Formula, Symmetry, Case, Theory, Remark, Density of states within about 0.4 eV of the Fermi level [states/eV per atom]
In₄AlAs₃Sb₂, "R3m, no. 160", "tellurium-for-antimony substitution (next to 4 In), on 1 of 8 sublattice sites", r2SCAN, doubtful, 0.124